Simulation summary

[r2SCAN meta-GGA] Nb5Ru6Pt (Immm): cell length a = 4.293 Å, b = 6.820 Å, length of lattice vector c = 12.78 Å, theoretical density = 11.24 g/cm^3, mean nearest-neighbour distance = 2.651 Å, average distance between Ru and its 13 nearest neighbours = 2.859 Å
[HSE06 hybrid DFT] delta3-MoN, Cr_Mo center (site 1 of 2), 1/16 substitution: substitution energy = 0.94 eV
[DFT (PBEsol)] Pt3Sn4(001) surface (C2/m), 10.8 Å thick: WF = 4.59 eV
[MS-PBEl] MgAuAg3(001) surface (Cmcm), 8.1 Å thick (remark: doubtful: it includes the strain energy of another functional's geometry): specific surface energy = 1.02 J m⁻²
[HSE06 hybrid DFT] Cs3NbO8 (I-42m), neutral V_O center (site 1 of 2), cell size N_atoms = 24: calculated largest spacing between adjacent energy levels near the Fermi level = 4.543 eV, calculated E_LUMO − E_HOMO = 4.543 eV
[HISS] ordered Cd0.2Hg0.8Se0.2Te0.8(100) surface (Imm2), 9.1 Å thick (remark: doubtful: it includes the strain energy of another functional's geometry): specific surface energy = 0.18 J m⁻²
[HISS] Co2Ge3O8 (C2/m), Sn_Ge center (site 2 of 2), 1/6 substitution: calculated largest spacing between adjacent energy levels near the Fermi level = 4.886 eV, calculated E_LUMO − E_HOMO = 4.886 eV, total magnetization of the cell = 12 μ_B, maximum site-projected spin moment = 2.679 μ_B
[DFT-LDA] Ti2Pt2Pd(100) surface (P4/mbm), 3.6 Å thick (remark: doubtful: it includes the strain energy of another functional's geometry): specific surface energy = 2.31 J m⁻²